First-principles data

[AMSET without the carriers' screening of phonons (r²SCAN's bands fitted to HSE06's, with spin-orbit coupling)] BaZn2Si2O7 in #63: ratio of POP to total scattering rate for holes in the pristine crystal at T = 900 K = 100 %, thermoelectric power factor (PF) anisotropy ratio, best/worst axis, with hole doping optimized for the best axis (AMSET, T = 900 K) = 5.7, peak thermoelectric power factor (PF) for holes along the most favorable axis calculated with AMSET at 900 K = 1.0 μW/(cm K²), electrical conductivity σ computed with AMSET for 10¹⁹ cm⁻³ hole doping at 900 K = 0.00 S/cm, hole mobility at p = 10¹⁹ cm⁻³ and 900 K (AMSET) = 0.0 cm² V⁻¹ s⁻¹
[r2SCAN] TiNb3C4 in #166: magnetic moment = 0.00 μB per atom